Calculated properties

In₂Sb₂SeTe₅ in Cm / PBEsol+D3(BJ) (remark: doubtful: it includes the strain energy of another functional's geometry) / formation energy -0.18 eV per atom